DFT results

crystal  symmetry  functional  result
HfPd<sub>2</sub>Si<sub>2</sub>  I4/mmm, no. 139  r2SCAN  abs(C<sub>Q</sub>) for Pd 34.0 MHz; Pd NQR frequency ν<sub>NQR</sub> (highest line) 10.2 MHz; principal component of the electric field gradient at the silicon site -0.43 ×10²¹ V/m²; (V<sub>xx</sub> − V<sub>yy</sub>)/V<sub>zz</sub> at the Si site 0.00
Sc4Pt2CuZn  R-3m  r2SCAN  n(Sc 3d) per atom summed over filled states 1.9; mean energy of the filled scandium 3d states measured from the Fermi level -2.37 eV; n(Pt 5d) per atom summed over filled states 9.0; mean energy of the filled platinum 5d states measured from the Fermi level -3.88 eV; n(Cu 3d) per atom summed over filled states 9.7; mean energy of the filled copper 3d states measured from the Fermi level -3.21 eV